Calculated properties

formula; symmetry; method; remark; result
TiPt3 intermetallic; I4/mmm; HSE06; without LO-TO splitting; highest Γ-point phonon frequency 182 cm^-1
MgCuAgHfTe4; I-4; optB86b-vdW; doubtful: it includes the strain energy of another functional's geometry; ΔEf -0.37 eV atom⁻¹
Ti3VC2N2; Cmmm; GFN1-xTB (tight binding); -; bulk modulus K 250 GPa
glaserite-type K3NaMo2O8; P-3m1; r²SCAN; -; ΔEf -2.27 eV atom⁻¹